First-principles data

Compound	System	Theory	Remark	Result
hydroxylated wurtzite ZnO(0001) (5.6 bridging OH/nm²)	reaction O-[C3H9Si]* + HfCl4 → O-HfCl3* + [C3H9Si]Cl at a full inhibitor layer of (dimethylamino)trimethylsilane (bound by SiMe3(NMe2) + H* → SiC3H9* + C2H7N; 2.8 per nm²), surface cell area 1.44 nm², p = 10 Pa	transition-state theory on HSE06-D3(BJ)//r2SCAN+rVV10	not checked against measurements; from a constrained structure, not a true saddle; the polar slab has an unscreened field; the top may be a constrained point on the way into the layer; with estimated vibrations	log10 of the net rate per site in s⁻¹ at 150 °C, ignoring competing reactions -2.4; log10 of the net rate per site in s⁻¹ at 250 °C, ignoring competing reactions -2.0; log10 of the net rate per site in s⁻¹ at 350 °C, ignoring competing reactions -1.8
amorphous MoO₃ slab with a surface OH density of 4.1 per nm², modeling the native oxide on molybdenum	reaction O-H* + Mo(MeCp)(CO)2(NO) → O-Mo(CO)2(NO)* + MeCpH (Mo(MeCp)(CO)2(NO) = dicarbonyl(methylcyclopentadienyl)(nitrosyl)molybdenum), surface cell area 1.46 nm², p = 10 Pa	transition-state theory on r2SCAN+rVV10	this method missed its lab check on sticking probabilities; a higher saddle may lie on the way; a lower path may exist; a spin crossing wasn't calculated; a structure isn't fully relaxed; one patch of a glass that a learned potential made; with estimated vibrations	log10 of the net rate per site in s⁻¹ at 150 °C, ignoring competing reactions -4.2; log10 of the net rate per site in s⁻¹ at 250 °C, ignoring competing reactions -3.9; log10 of the net rate per site in s⁻¹ at 350 °C, ignoring competing reactions -3.7; log10 of the net rate per site in s⁻¹ at 450 °C, ignoring competing reactions -3.5
clean iridium (111) surface	reaction Hf(NMe2)4 → C8H23HfN4* + H* (by C-H scission; Hf(NMe2)4 = tetrakis(dimethylamido)hafnium), surface cell area 1.02 nm², p = 10 Pa	transition-state theory on optB88-vdW//r2SCAN+rVV10	r2SCAN+rVV10 missed its lab check on sticking probabilities; assumes that the H is carried off; crowded by its periodic images	log10 of the net rate per site in s⁻¹ at 150 °C, ignoring competing reactions 1.8; log10 of the net rate per site in s⁻¹ at 250 °C, ignoring competing reactions 3.7; log10 of the net rate per site in s⁻¹ at 350 °C, ignoring competing reactions 4.0; log10 of the net rate per site in s⁻¹ at 450 °C, ignoring competing reactions 4.0
clean copper (110) surface	HfCl4 adsorbed on a full inhibitor layer of (dimethylamino)trimethylsilane (bound by SiMe3(NMe2) → SiC5H14N* + ½ H2; 1.9 per nm²), in-plane cell area 1.08 nm²	transition-state theory on r2SCAN+rVV10	not checked against measurements; with estimated vibrations	Arrhenius activation energy Ea,des for desorption of the intact molecule, T = 250 °C 1.13 eV; log10 of the frequency factor for molecular desorption in s⁻¹ at 250 °C 17.3; base-10 logarithm of the rate constant for desorption of the intact molecule in s⁻¹ at 150 °C 3.9; base-10 logarithm of the rate constant for desorption of the intact molecule in s⁻¹ at 250 °C 6.4; base-10 logarithm of the rate constant for desorption of the intact molecule in s⁻¹ at 350 °C 8.2
Si(110) surface with each topmost Si atom capped by one hydrogen atom	reaction Si-H* + Si3H8 → Si-SiH2(SiH3)* + SiH4, surface cell area 1.25 nm², p = 10 Pa	transition-state theory on rev-vdW-DF2//r2SCAN+rVV10	this method missed its lab check on sticking probabilities; with estimated vibrations	log10 of the net rate per site in s⁻¹ at 150 °C, ignoring competing reactions -24.8; log10 of the net rate per site in s⁻¹ at 250 °C, ignoring competing reactions -20.1; log10 of the net rate per site in s⁻¹ at 350 °C, ignoring competing reactions -17.0; log10 of the net rate per site in s⁻¹ at 450 °C, ignoring competing reactions -14.7
clean molybdenum (110) surface	reaction MoO2Cl2 → MoO2Cl* + Cl* at a full inhibitor layer of hexanethiol (bound by HexSH → C6H13S* + ½ H2; 5.9 per nm²), less one molecule per cell,, in-plane cell area 1.54 nm²	rev-vdW-DF2//r2SCAN+rVV10	not checked against measurements; the inhibitors move aside, over an unknown barrier; the reference layer relaxed to a lower form	energy of the adsorbed products relative to the separated reactants -2.89 eV
amorphous SiO₂ surface with an OH density of 4.1 nm⁻²	reaction O-[C6H15Si]* + HfCl4 → O-HfCl3* + [C6H15Si]Cl at a full inhibitor layer of (tert-butyl)(dimethylamino)dimethylsilane (bound by SiMe2(tBu)(NMe2) + H* → SiC6H15* + C2H7N; 2.1 per nm²), in-plane cell area 1.45 nm²	HSE06-D3(BJ)//r2SCAN+rVV10	not checked against measurements; one patch of a glass that a learned potential made; the slab has a lower form	transition-state energy referenced to the reactants at infinite separation 1.62 eV; surface reaction barrier starting from the adsorbed state 2.46 eV; energy of the adsorbed products relative to the separated reactants -0.27 eV; reaction energy including product desorption, relative to the separated reactants -0.14 eV
HfO₂(1̄11) (monoclinic, hydroxylated, terminal OH 2.3/nm², bridging OH 2.3/nm²)	inhibitor layer of (dimethylamino)trimethylsilane (bound by SiMe3(NMe2) + H* → SiC3H9* + C2H7N), in-plane cell area 1.31 nm²	ωB97M-V//r2SCAN+rVV10	r2SCAN+rVV10 missed its lab check on layers' densities and losses	saturation packing density, limited by available sites or by a loss of over 0.5 eV in energy gain relative to the first molecule 3.1 molecules per nm²
clean TiN(100) surface	reaction RuO4 → RuO3* + O* at a full inhibitor layer of 1-hexyne (bound by BuCCH → C6H9* + ½ H2; 5.6 per nm²), surface cell area 1.78 nm², p = 10 Pa	transition-state theory on optB88-vdW//r2SCAN+rVV10	not checked against measurements; a surface atom is drawn up, over an unknown barrier; from a constrained structure, not a true saddle; its electronic state is in doubt; other bonds change too; the adsorbed precursor is ionized, so this holds only at about one per cell; the inhibitors move aside, over an unknown barrier; the top may be a constrained point on the way into the layer; the top of the way in, as none of the reaction's own was located; with estimated vibrations	log10 of the net rate per site in s⁻¹ at 150 °C, ignoring competing reactions 4.3; log10 of the net rate per site in s⁻¹ at 250 °C, ignoring competing reactions 4.0; log10 of the net rate per site in s⁻¹ at 350 °C, ignoring competing reactions 3.7
amorphous WO3 with 4.1 OH per nm² (a model of tungsten's native oxide)	reaction [C2H5O]* + MoCl5 → Cl* + [C2H5O]MoCl4 at a full inhibitor layer of ethanol (bound by EtOH + OH* → C2H5O* + H2O; 3.4 per nm²), less one molecule per cell,, 1.46 nm² cell	optB88-vdW//r2SCAN+rVV10	not checked against measurements; one patch of a glass that a learned potential made	energy of the adsorbed products relative to the separated reactants -0.81 eV; reaction energy including product desorption, relative to the separated reactants 0.16 eV
amorphous Al₂O₃ surface with an OH density of 7.2 nm⁻²	reaction O-H* + MoCl5 → O-MoCl4* + HCl at a full inhibitor layer of phenylphosphonic acid (bound by PhPO3H2 + OH* → PC6H6O3* + H2O; 3.6 per nm²), less one molecule per cell,, surface cell area 1.11 nm², p = 10 Pa	transition-state theory on HSE06-D3(BJ)//r2SCAN+rVV10	not checked against measurements; one patch of a glass that a learned potential made; the slab has a lower form; with estimated vibrations	activation energy of the reaction from the adsorbed state, from the local Arrhenius slope at 400 °C 1.36 eV; base-10 logarithm of the unimolecular rate constant from the adsorbed state in s⁻¹ at 400 °C 3.0; decadic logarithm of the reverse reaction rate constant, k in s⁻¹, at 400 °C 11.4; log10 of the reaction probability per surface collision at 400 °C -6.8
disordered RuO2 layer on Ru(0001), with 3.8 OH per nm² (a model of ruthenium's native oxide), carrying the product of O-H* + MoOF4 → O-MoOF3* + HF	H2 adsorbed, in-plane cell area 1.57 nm²	rev-vdW-DF2//r2SCAN+rVV10	not checked against measurements; its electronic state is in doubt; one patch of a glass that a learned potential made	energy change on adsorption of the intact molecule (negative if bound) -0.08 eV
bare W(110)	reaction [C5H15N2Si]* + Hf(NMe2)4 → NMe2* + [C5H15N2Si]Hf(NMe2)3* (Hf(NMe2)4 = tetrakis(dimethylamido)hafnium) at a full inhibitor layer of tris(dimethylamino)(methyl)silane (bound by SiMe(NMe2)3 → SiC5H15N2* + C2H6N*; 1.3 per nm²), 1.48 nm² cell, gas at 10 Pa	transition-state theory on optB88-vdW//r2SCAN+rVV10	not checked against measurements; from a constrained structure, not a true saddle; the final products' energy is unknown; with estimated vibrations	log10 of the net rate per site in s⁻¹ at 150 °C, ignoring competing reactions -39.9; log10 of the net rate per site in s⁻¹ at 250 °C, ignoring competing reactions -33.5; log10 of the net rate per site in s⁻¹ at 350 °C, ignoring competing reactions -29.2
clean ruthenium (0001) surface	reaction [C2H5S]* + Ru(tmm)(CO)3 → [C2H5S]Ru(tmm)(CO)2* + CO (Ru(tmm)(CO)3 = tricarbonyl(trimethylenemethane)ruthenium) at a full inhibitor layer of diethyl sulfide (bound by Et2S → C2H5S* + C2H5*; 2.5 per nm²), surface cell area 1.57 nm², p = 10 Pa	transition-state theory on rev-vdW-DF2//r2SCAN+rVV10	not checked against measurements; an unconfirmed saddle; the product can fall back, so it assumes a further step that takes 1 s; the separated products may be too high; with estimated vibrations	log10 of the net rate per site in s⁻¹ at 150 °C, ignoring competing reactions -11.4; log10 of the net rate per site in s⁻¹ at 250 °C, ignoring competing reactions -11.6; log10 of the net rate per site in s⁻¹ at 350 °C, ignoring competing reactions -10.0
wurtzite CoO(0001) with 5.7 bridging OH per nm² (a model of native cobalt oxide)	reaction Mo(cht)(CO)3 → C10H7MoO3* + H* (by C-H scission, and then H2O leaves to the gas, taking the surface's OH with it; Mo(cht)(CO)3 = tricarbonyl(cycloheptatriene)molybdenum), surface cell area 1.40 nm², p = 10 Pa	transition-state theory on rev-vdW-DF2//r2SCAN+rVV10	this method missed its lab check on sticking probabilities; a lower path may exist; an upper limit; includes a rearrangement of the surface; the adsorbed molecule has a nearly broken bond; this method nearly closes the oxide's gap	log10 of the net rate per site in s⁻¹ at 150 °C, ignoring competing reactions -4.8; log10 of the net rate per site in s⁻¹ at 250 °C, ignoring competing reactions -4.2; log10 of the net rate per site in s⁻¹ at 350 °C, ignoring competing reactions -3.7; log10 of the net rate per site in s⁻¹ at 450 °C, ignoring competing reactions -3.4
hydroxylated (0001) surface of hexagonal La₂O₃ with 10.0 OH groups per nm²	reaction O-H* + RuO4 → O-RuO3(OH)*, surface cell area 1.20 nm², p = 10 Pa	transition-state theory on optB88-vdW//r2SCAN+rVV10	r2SCAN+rVV10 missed its lab check on sticking probabilities; an electron probably moves on adsorption; its electronic state is in doubt; the product can fall back, so it assumes a further step that takes 1 s; the slab has a lower form; the surface has many forms, and lower ones may exist; with estimated vibrations	log10 of the net rate per site in s⁻¹ at 150 °C, ignoring competing reactions -7.0; log10 of the net rate per site in s⁻¹ at 250 °C, ignoring competing reactions -8.2; log10 of the net rate per site in s⁻¹ at 350 °C, ignoring competing reactions -9.1; log10 of the net rate per site in s⁻¹ at 450 °C, ignoring competing reactions -9.7
a-TiO₂ slab with 4.1 OH per nm² following Mo(C₆H₆)₂ → Mo(C₆H₆)(ads) + C₆H₆(g)	H2 adsorbed, in-plane cell area 1.46 nm²	HSE06-D3(BJ)//r2SCAN+rVV10	not checked against measurements; one patch of a glass that a learned potential made; the precursor's own reaction is doubtful	energy change on adsorption of the intact molecule (negative if bound) -0.29 eV
amorphous Ta₂O₅ surface with an OH density of 4.7 nm⁻² and chemisorbed O-Mo(PhEt)(PhEt·H)* formed when Mo(PhEt)2 reacts at O-H* with H transferred to one ethylbenzene ligand	reaction Mo(PhEt)(PhEt·H)* + H2 → MoH(PhEt)* + PhEt·H2, surface cell area 1.27 nm², p = 10 Pa	transition-state theory on HSE06-D3(BJ)//r2SCAN+rVV10	not checked against measurements; a lower path may exist; a structure isn't fully relaxed; includes a rearrangement of the surface; its electronic state is in doubt; one patch of a glass that a learned potential made; the precursor's own reaction is doubtful; the reference surface isn't in its lowest form; the saddle may be that of another motion; the slab has a lower form; the surface rearranged as it relaxed	activation energy of the reaction from the adsorbed state, from the local Arrhenius slope at 250 °C 1.16 eV; base-10 logarithm of the unimolecular rate constant from the adsorbed state in s⁻¹ at 250 °C 2.2
clean C54-TiSi₂(001) surface	reaction C2H5O* → C2H4O + H* at a full inhibitor layer of ethanol (bound by EtOH → C2H5O* + H*; 5.1 per nm²), in-plane cell area 1.57 nm²	transition-state theory on rev-vdW-DF2//r2SCAN+rVV10	r2SCAN+rVV10 missed its lab check on layers' densities and losses; a lower path may exist; the slab has a lower form; with estimated vibrations	log10 of the forward rate coefficient in s⁻¹ at 250 °C -2.2
hydroxylated monoclinic ZrO2(-111), with 4.5 bridging OH per nm², carrying the product of Ru(dmbd)(CO)3 → Ru(dmbd)(CO)2* + CO	reaction Ru(dmbd)(CO)2* + H2 → RuH(CO)2(dmbd·H)*, in-plane cell area 1.33 nm²	r2SCAN+rVV10	not checked against measurements	energy of the adsorbed products relative to the separated reactants 0.42 eV
amorphous Si₂N₂O surface terminated with 1.7 NH₂, 3.4 OH and 3.4 NH groups per nm²	reaction N-H* + Hf(MeCp)2Me(OMe) → N-Hf(MeCp)2Me* + MeOH (Hf(MeCp)2Me(OMe) = methoxo(methyl)bis(methylcyclopentadienyl)hafnium), surface cell area 1.18 nm², p = 10 Pa	transition-state theory on r2SCAN+rVV10	this method missed its lab check on sticking probabilities; its edge-sharing tetrahedra may be unusually reactive; one patch of a glass that a learned potential made; the slab has a lower form; with estimated vibrations	log10 of the net rate per site in s⁻¹ at 150 °C, ignoring competing reactions -5.9; log10 of the net rate per site in s⁻¹ at 250 °C, ignoring competing reactions -5.5; log10 of the net rate per site in s⁻¹ at 350 °C, ignoring competing reactions -5.2; log10 of the net rate per site in s⁻¹ at 450 °C, ignoring competing reactions -5.0
Ge(100)-(2×1):H with one H per dimer atom	bis(ethylcyclopentadienyl)ruthenium adsorbed, surface cell area 1.28 nm², p = 10 Pa	transition-state theory on HSE06-D3(BJ)//r2SCAN+rVV10	not checked against measurements	base-10 logarithm of the equilibrium fractional coverage of the intact adsorbate at 250 °C, without reactions -5.9
AlN(0001), with NH2 on three in four of the top Al atoms and NH3 on the rest, carrying the product of N-H* + Ru(EtCp)(NC4H4) → N-Ru(EtCp)* + pyrrole	H2 adsorbed, in-plane cell area 1.00 nm²	r2SCAN+rVV10	the polar slab has an unscreened field; the precursor's own reaction is doubtful	difference in cell dipole moment, after minus before adsorption (positive if its positive end points outward) 0.00 e Å; ZPE correction to E_ads 0.05 eV; ΔS_ads (harmonic, 250 °C, 1 bar) -68 J/(mol K)
hydrogen-passivated Si₀.₅Ge₀.₅(100)-(2×1) surface with a single H on every dimer atom	reaction Ge-H* + SiCl4 → Ge-SiCl3* + HCl, surface cell area 1.22 nm², p = 10 Pa	transition-state theory on HSE06-D3(BJ)//r2SCAN+rVV10	r2SCAN+rVV10 missed its lab check on sticking probabilities; one random arrangement of the alloy; other bonds change too; with estimated vibrations	base-10 logarithm of the unimolecular rate constant from the adsorbed state in s⁻¹ at 250 °C -5.4